Simulation summary

SevenNet-l3i5 (machine-learned potential) gives Re3SnGe2 (space group P6/mmm) (on the lattice of Mn3SnGe2) a lowest optical phonon at the zone centre (negative if imaginary) of -30.32 cm⁻¹.
hybrid DFT (HSE06) predicts that Sr2CrNbO6 (space group C2/m, #12) (+3% axial strain along [010] at fixed cross-section) (remark: not the ground state) has a lowest optical phonon at the zone centre (negative if imaginary) of -36.87 cm⁻¹.
DFT (r2SCAN) predicts that HgGaAlS3Se (space group P1) (-3% biaxial strain in the (010) plane) has a lowest optical phonon at the zone centre (negative if imaginary) of 49.93 cm⁻¹, a mean electronic relative permittivity of 6.157 and a long-wavelength refractive index (mean over directions) of 2.481.
DFT (r2SCAN) gives rock-salt InN (space group Fm-3m, #225) (under uniaxial strain of -1.5% in the [110] direction) a lowest optical phonon at the zone centre (negative if imaginary) of 254.1 cm⁻¹.
DFT-PBEsol gives ilmenite-type NaNbO3 a lowest optical phonon at the zone centre (negative if imaginary) of 158.5 cm⁻¹, a mean lattice thermal conductivity at 300 K of 4.511 W/(m K), a lattice thermal conductivity across the c axis at 300 K of 5.514 W/(m K), a lattice thermal conductivity along the c axis at 300 K of 2.506 W/(m K) and a mean lattice thermal conductivity at 300 K with a single isotope of each element of 4.512 W/(m K).
DFT (r2SCAN) gives TiNi4Cu (space group F-43m, #216) (in the ScNi4Cu lattice) a lowest optical phonon at the zone centre (negative if imaginary) of 85.68 cm⁻¹.
DFT (r2SCAN) gives ZnO (space group P3m1, #156) a lowest optical phonon at the zone centre (negative if imaginary) of 30.71 cm⁻¹.
GFN1-xTB (tight binding) predicts that SiGe3 (space group R3m) (+1.5% biaxial strain in the (0001) plane) has a lowest optical phonon at the zone centre (negative if imaginary) of 47.63 cm⁻¹.
DFT (LDA) gives TlS3Cl (space group R3m, #160) a lowest optical phonon at the zone centre (negative if imaginary) of -103.6 cm⁻¹, a mean electronic relative permittivity of 6.623 and a long-wavelength refractive index (mean over directions) of 2.574.
MACE-MPA-0 (machine-learned potential) predicts that Nb2Ru (space group P-3m1, #164) has a lowest optical phonon at the zone centre (negative if imaginary) of 143.9 cm⁻¹.
DFT-PBEsol predicts that SrRuTeO6 (space group P312, #149) (under 10 GPa) has a lowest optical phonon at the zone centre (negative if imaginary) of 121.2 cm⁻¹.
MACE-MPA-0 (machine-learned potential) predicts that BaMnGa2Ge (space group P4/mmm, #123) (+2.4% (100) biaxial strain) has a lowest optical phonon at the zone centre (negative if imaginary) of 45.40 cm⁻¹.